DFT results

Q: What does r2SCAN+rVV10 give for TlIn2(BO3)3 in P-3c1?
A: The density is 6.30 g/cc, the energy relative to the most stable decomposition products is -1 meV atom⁻¹ and the cohesive energy is 5.59 eV/atom.

Task: estimate the r2SCAN meta-GGA result for Ru2IrPt2Au2 in I4/mmm.
Answer: density 18.37 g/cc, energy relative to the most stable decomposition products 54 meV atom⁻¹, cohesive energy 5.40 eV/atom and density of states at the Fermi level 0.94 per eV per atom